Computed values

| crystal | symmetry | theory | remark | top optical phonon [cm-1] |
|---|---|---|---|---|
| Sr2YCu3O6 | P4/mmm | PBEsol | without LO-TO splitting | 659 |